Computed values

auricupride (Cu3Au) | PBEsol (remark: not checked against measurements) | ballistic conductance per area (across the (001) plane) 0.761 ×10¹⁵ S/m² | ballistic conductance per area (across the (110) plane) 0.807 ×10¹⁵ S/m² | ballistic conductance per area (across the (111) plane) 0.807 ×10¹⁵ S/m² | ballistic conductance per area (mean over all planes) 0.790 ×10¹⁵ S/m²
Mo2Ni6P3 (Pmmn), r2SCAN structure, axes a < c < b | r2SCAN | ballistic conductance per area (across the (111) plane) 0.383 ×10¹⁵ S/m²
Hf4Al3 (P6/mmm), r2SCAN structure | r2SCAN | ballistic conductance per area (across the (0001) plane) 0.460 ×10¹⁵ S/m² | ballistic conductance per area (across the (10-10) plane) 0.230 ×10¹⁵ S/m² | ballistic conductance per area (across the (11-20) plane) 0.235 ×10¹⁵ S/m² | ballistic conductance per area (across the (10-11) plane) 0.381 ×10¹⁵ S/m²
YNiAl4 (Cmcm), r2SCAN structure, axes a < c < b | HSE06 | ballistic conductance per area (across the (111) plane) 0.527 ×10¹⁵ S/m²
YIrSi (Pnma), r2SCAN structure, axes b < a < c | HSE06 | ballistic conductance per area (across the (111) plane) 0.219 ×10¹⁵ S/m²
Li2La2Si3 (Cmcm), r2SCAN structure, axes a < c < b | r2SCAN | ballistic conductance per area (across the (001) plane) 0.104 ×10¹⁵ S/m² | ballistic conductance per area (across the (100) plane) 0.0995 ×10¹⁵ S/m² | ballistic conductance per area (across the (010) plane) 0.0581 ×10¹⁵ S/m² | ballistic conductance per area (across the (110) plane) 0.0988 ×10¹⁵ S/m² | ballistic conductance per area (across the (101) plane) 0.102 ×10¹⁵ S/m² | ballistic conductance per area (across the (011) plane) 0.101 ×10¹⁵ S/m²
Na3AgIn2 (Fd-3m), r2SCAN structure | LAK | ballistic conductance per area (across the (001) plane) 0.240 ×10¹⁵ S/m² | ballistic conductance per area (across the (110) plane) 0.242 ×10¹⁵ S/m² | ballistic conductance per area (across the (111) plane) 0.236 ×10¹⁵ S/m²
δ-TaN | LAK (remark: not checked against measurements; the lattice has imaginary phonons at 295 K in one or more functionals) | ballistic conductance per area (across the (001) plane) 1.48 ×10¹⁵ S/m² | ballistic conductance per area (across the (110) plane) 1.64 ×10¹⁵ S/m² | ballistic conductance per area (across the (111) plane) 1.68 ×10¹⁵ S/m² | ballistic conductance per area (mean over all planes) 1.61 ×10¹⁵ S/m²
AgMo6Se8 Chevrel phase, r2SCAN structure | HSE06 | ballistic conductance per area (across the (0001) plane) 0.194 ×10¹⁵ S/m² | ballistic conductance per area (across the (10-10) plane) 0.179 ×10¹⁵ S/m² | ballistic conductance per area (across the (11-20) plane) 0.177 ×10¹⁵ S/m² | ballistic conductance per area (across the (10-11) plane) 0.173 ×10¹⁵ S/m²
CaAu2Ge2 (I4/mmm), r2SCAN structure | LAK | ballistic conductance per area (across the (001) plane) 0.618 ×10¹⁵ S/m² | ballistic conductance per area (across the (100) plane) 0.474 ×10¹⁵ S/m² | ballistic conductance per area (across the (110) plane) 0.460 ×10¹⁵ S/m² | ballistic conductance per area (across the (101) plane) 0.495 ×10¹⁵ S/m² | ballistic conductance per area (across the (111) plane) 0.475 ×10¹⁵ S/m²
Y3Cu4Sn4 (Immm), r2SCAN structure, axes a < b < c | PBEsol | ballistic conductance per area (across the (001) plane) 0.175 ×10¹⁵ S/m² | ballistic conductance per area (across the (100) plane) 0.270 ×10¹⁵ S/m² | ballistic conductance per area (across the (010) plane) 0.201 ×10¹⁵ S/m² | ballistic conductance per area (across the (110) plane) 0.269 ×10¹⁵ S/m² | ballistic conductance per area (across the (101) plane) 0.266 ×10¹⁵ S/m² | ballistic conductance per area (across the (011) plane) 0.204 ×10¹⁵ S/m²
ZrRhGe (Pnma), r2SCAN structure, axes b < a < c | r2SCAN + SOC | ballistic conductance per area (across the (111) plane) 0.441 ×10¹⁵ S/m²
ZrB12 (Fm-3m), r2SCAN structure | PBEsol | ballistic conductance per area (across the (001) plane) 0.505 ×10¹⁵ S/m² | ballistic conductance per area (across the (110) plane) 0.580 ×10¹⁵ S/m² | ballistic conductance per area (across the (111) plane) 0.601 ×10¹⁵ S/m²
Rh2Si (Pnma), r2SCAN structure, axes b < a < c | PBEsol | ballistic conductance per area (across the (111) plane) 0.526 ×10¹⁵ S/m²
Mo3S3Br (R-3), r2SCAN structure | PBEsol | ballistic conductance per area (across the (0001) plane) 0.195 ×10¹⁵ S/m² | ballistic conductance per area (across the (10-10) plane) 0.205 ×10¹⁵ S/m² | ballistic conductance per area (across the (11-20) plane) 0.208 ×10¹⁵ S/m² | ballistic conductance per area (across the (10-11) plane) 0.202 ×10¹⁵ S/m²
CaPd5 (P6/mmm), r2SCAN structure | LAK | ballistic conductance per area (across the (0001) plane) 0.876 ×10¹⁵ S/m² | ballistic conductance per area (across the (10-10) plane) 0.592 ×10¹⁵ S/m² | ballistic conductance per area (across the (11-20) plane) 0.605 ×10¹⁵ S/m² | ballistic conductance per area (across the (10-11) plane) 0.842 ×10¹⁵ S/m²
Mo, r2SCAN structure | r2SCAN | ballistic conductance per area (across the (001) plane) 1.24 ×10¹⁵ S/m² | ballistic conductance per area (across the (110) plane) 1.16 ×10¹⁵ S/m² | ballistic conductance per area (across the (111) plane) 1.21 ×10¹⁵ S/m²
Zr4CuP (P4/mcc), r2SCAN structure | r2SCAN + SOC | ballistic conductance per area (across the (001) plane) 0.501 ×10¹⁵ S/m² | ballistic conductance per area (across the (100) plane) 0.355 ×10¹⁵ S/m² | ballistic conductance per area (across the (110) plane) 0.366 ×10¹⁵ S/m² | ballistic conductance per area (across the (101) plane) 0.466 ×10¹⁵ S/m² | ballistic conductance per area (across the (111) plane) 0.450 ×10¹⁵ S/m²
SrCuP (P63/mmc), r2SCAN structure | r2SCAN (remark: its Fermi surface is small, so slight doping could change this greatly; it has a gap, or nearly one, in some functional, so may be no metal) | ballistic conductance per area (across the (0001) plane) 0.0119 ×10¹⁵ S/m² | ballistic conductance per area (across the (10-10) plane) 0.0255 ×10¹⁵ S/m² | ballistic conductance per area (across the (11-20) plane) 0.0255 ×10¹⁵ S/m² | ballistic conductance per area (across the (10-11) plane) 0.0240 ×10¹⁵ S/m²
B2 ScPt, r2SCAN structure | r2SCAN + SOC (remark: the lattice has imaginary phonons at 295 K in one or more functionals) | ballistic conductance per area (across the (001) plane) 0.772 ×10¹⁵ S/m² | ballistic conductance per area (across the (110) plane) 0.907 ×10¹⁵ S/m² | ballistic conductance per area (across the (111) plane) 0.996 ×10¹⁵ S/m²
CuPtAsS2 (Cmc21), r2SCAN structure, axes a < c < b | r2SCAN (remark: its Fermi surface is small, so slight doping could change this greatly; it has a gap, or nearly one, in some functional, so may be no metal) | ballistic conductance per area (across the (001) plane) 0.0182 ×10¹⁵ S/m² | ballistic conductance per area (across the (100) plane) 0.0212 ×10¹⁵ S/m² | ballistic conductance per area (across the (010) plane) 0.0156 ×10¹⁵ S/m² | ballistic conductance per area (across the (110) plane) 0.0210 ×10¹⁵ S/m² | ballistic conductance per area (across the (101) plane) 0.0205 ×10¹⁵ S/m² | ballistic conductance per area (across the (011) plane) 0.0179 ×10¹⁵ S/m²
NaCu4Sb2 (R-3m), r2SCAN structure | r2SCAN | ballistic conductance per area (across the (0001) plane) 0.0458 ×10¹⁵ S/m² | ballistic conductance per area (across the (10-10) plane) 0.466 ×10¹⁵ S/m² | ballistic conductance per area (across the (11-20) plane) 0.443 ×10¹⁵ S/m² | ballistic conductance per area (across the (10-11) plane) 0.461 ×10¹⁵ S/m²
CaHg2 (P6/mmm), r2SCAN structure | r2SCAN | ballistic conductance per area (across the (0001) plane) 0.486 ×10¹⁵ S/m² | ballistic conductance per area (across the (10-10) plane) 0.432 ×10¹⁵ S/m² | ballistic conductance per area (across the (11-20) plane) 0.443 ×10¹⁵ S/m² | ballistic conductance per area (across the (10-11) plane) 0.503 ×10¹⁵ S/m²
Ta2Si (I4/mcm) | LAK (remark: not checked against measurements) | ballistic conductance per area (across the (001) plane) 0.522 ×10¹⁵ S/m² | ballistic conductance per area (across the (100) plane) 0.421 ×10¹⁵ S/m² | ballistic conductance per area (across the (110) plane) 0.430 ×10¹⁵ S/m² | ballistic conductance per area (across the (101) plane) 0.479 ×10¹⁵ S/m² | ballistic conductance per area (across the (111) plane) 0.483 ×10¹⁵ S/m² | ballistic conductance per area (mean over all planes) 0.466 ×10¹⁵ S/m²
Sc2Ru12P7 (P-6), r2SCAN structure | r2SCAN + SOC | ballistic conductance per area (across the (0001) plane) 0.416 ×10¹⁵ S/m² | ballistic conductance per area (across the (10-10) plane) 0.176 ×10¹⁵ S/m² | ballistic conductance per area (across the (11-20) plane) 0.178 ×10¹⁵ S/m² | ballistic conductance per area (across the (10-11) plane) 0.384 ×10¹⁵ S/m²
Lu5Sn3 (P63/mcm), r2SCAN structure | r2SCAN + SOC | ballistic conductance per area (across the (0001) plane) 0.208 ×10¹⁵ S/m² | ballistic conductance per area (across the (10-10) plane) 0.163 ×10¹⁵ S/m² | ballistic conductance per area (across the (11-20) plane) 0.166 ×10¹⁵ S/m² | ballistic conductance per area (across the (10-11) plane) 0.194 ×10¹⁵ S/m²
Rb5Cd2Tl11 (Amm2), r2SCAN structure, axes a < c < b | LAK | ballistic conductance per area (across the (001) plane) 0.0326 ×10¹⁵ S/m² | ballistic conductance per area (across the (100) plane) 0.221 ×10¹⁵ S/m² | ballistic conductance per area (across the (010) plane) 0.0442 ×10¹⁵ S/m² | ballistic conductance per area (across the (110) plane) 0.212 ×10¹⁵ S/m² | ballistic conductance per area (across the (101) plane) 0.204 ×10¹⁵ S/m² | ballistic conductance per area (across the (011) plane) 0.0366 ×10¹⁵ S/m²
Cs2AgAuCl6 (Fm-3m), r2SCAN structure | r2SCAN + SOC (remark: without dispersion, so weakly bound layers or chains may lie too far apart) | ballistic conductance per area (across the (001) plane) 0.176 ×10¹⁵ S/m² | ballistic conductance per area (across the (110) plane) 0.201 ×10¹⁵ S/m² | ballistic conductance per area (across the (111) plane) 0.202 ×10¹⁵ S/m²
YNiSn (Pnma), r2SCAN structure, axes b < a < c | LAK | ballistic conductance per area (across the (001) plane) 0.334 ×10¹⁵ S/m² | ballistic conductance per area (across the (100) plane) 0.378 ×10¹⁵ S/m² | ballistic conductance per area (across the (010) plane) 0.540 ×10¹⁵ S/m² | ballistic conductance per area (across the (110) plane) 0.497 ×10¹⁵ S/m² | ballistic conductance per area (across the (101) plane) 0.361 ×10¹⁵ S/m² | ballistic conductance per area (across the (011) plane) 0.506 ×10¹⁵ S/m²
Nb3B3C (Cmcm), r2SCAN structure, axes c < a < b | LAK | ballistic conductance per area (across the (001) plane) 0.511 ×10¹⁵ S/m² | ballistic conductance per area (across the (100) plane) 0.544 ×10¹⁵ S/m² | ballistic conductance per area (across the (010) plane) 0.213 ×10¹⁵ S/m² | ballistic conductance per area (across the (110) plane) 0.541 ×10¹⁵ S/m² | ballistic conductance per area (across the (101) plane) 0.508 ×10¹⁵ S/m² | ballistic conductance per area (across the (011) plane) 0.510 ×10¹⁵ S/m²
beta-WB (Cmcm) | r2SCAN + SOC (remark: not checked against measurements) | ballistic conductance per area (across the (001) plane) 1.22 ×10¹⁵ S/m² | ballistic conductance per area (across the (100) plane) 0.888 ×10¹⁵ S/m² | ballistic conductance per area (across the (010) plane) 0.960 ×10¹⁵ S/m² | ballistic conductance per area (across the (110) plane) 0.908 ×10¹⁵ S/m² | ballistic conductance per area (across the (101) plane) 1.04 ×10¹⁵ S/m² | ballistic conductance per area (across the (011) plane) 1.17 ×10¹⁵ S/m²
Ca5Ag3 (I4/mcm), r2SCAN structure | PBEsol | ballistic conductance per area (across the (001) plane) 0.316 ×10¹⁵ S/m² | ballistic conductance per area (across the (100) plane) 0.365 ×10¹⁵ S/m² | ballistic conductance per area (across the (110) plane) 0.358 ×10¹⁵ S/m² | ballistic conductance per area (across the (101) plane) 0.357 ×10¹⁵ S/m² | ballistic conductance per area (across the (111) plane) 0.359 ×10¹⁵ S/m²